Cu6 Pd5 Pt1 (Cmmm, #65), (010) slab, thickness t = 18.9 Å
functional: HSEsol
work function: 5.2 eV

Se6 Sn1 Ta1 Zr1 (Cm, #8)
functional: vdW-DF-C09
density of states within about 0.2 eV of the Fermi level: 0.267 states/eV per atom

Hf4 Mo1 N6 Nb1 (Amm2, #38)
functional: r²SCAN
lattice constant a: 5.506 Å
lattice constant b: 9.208 Å
lattice constant c: 5.294 Å
density: 12.21 g/cm³
mean distance to the nearest neighbour: 2.221 Å
mean distance from N to its 6 nearest neighbours: 2.241 Å

Au3 Bi1 Ca2 (P6/mmm, #191)
functional: r2SCAN+rVV10
remark: doubtful
density of states within about 0.4 eV of the Fermi level: 0.342 states/eV per atom

CaNiAsN (P4/nmm), (100) surface, 3.7 Å film
functional: r²SCAN
mean distance to the nearest neighbour: 2.026 Å
distance between the film's outermost nuclei: 2.190 Å
shortest distance between two atoms: 1.797 Å

P2WO8 (C2/m), As substituting for P (site 2 of 2), 1 in 8
functional: HSE06
remark: doubtful: it includes the strain energy of another functional's geometry
substitution energy: 4.1 eV

Ge4 Ni3 Pt1 Ru3 (P3m1, #156), neutral germanium-site vacancy (VGe) (8-fold site), 33-atom cell, chemical potentials of the pure elements
functional: PBEsol
formation energy: 3.3 eV

Al5 Sr1 Zn2 (Immm, #71), aluminum-site gallium (GaAl) (7-fold site), 1/20 substitution
functional: HSE03
density of states within about 0.4 eV of the Fermi level: 0.232 states/eV per atom

Te1 Zn1, zinc-site vanadium, 6.25% V substitution
functional: revM06
remark: doubtful
calculated widest gap near the Fermi level: 1.849 eV
experiment: undoped Te1 Zn1 (sphalerite, F-43m): band gap 2.25 eV (at Γ)

Al4 Cu2 Ir1 (Cmmm, #65), copper-site silver (AgCu), 12.5% Ag substitution
functional: r²SCAN
density of states within about 0.4 eV of the Fermi level: 0.206 states/eV per atom

Cu2 Hf1 (P6/mmm, #191), (112̄0) slab, thickness t = 12.7 Å
functional: PBEsol
work function: 4.4 eV

Cd1 Hg1 S3 Zn1 (P3m1, #156), neutral fluorine in an interstitial position (Fᵢ), periodic cell with 24 atoms
functional: r²SCAN
remark: doubtful
net spin moment of the cell: 0.481 μB
largest spin moment on one atom: 0.042 μB

Ti6CuTe2 (P-62m), (10-10) surface, 18.3 Å film
functional: r²SCAN
work function: 3.7 eV

C5 Ge1 Si6 (Pm, #6)
functional: r2SCAN+SOC
density of states within about 0.4 eV of the Fermi level: 0.080 states/eV per atom

Al1 As3 Ga4 N2 (R3m, #160)
functional: PET-OMAD-S (machine-learned potential)
lowest optical phonon at the zone centre (negative if imaginary): 43.27 cm⁻¹

I1 Rb4 Sn2 Te9 (Cm, #8), intermediate pair configuration
functional: HSE06
calculated widest gap near the Fermi level: 0.801 eV
calculated gap between filled and empty levels: 0.801 eV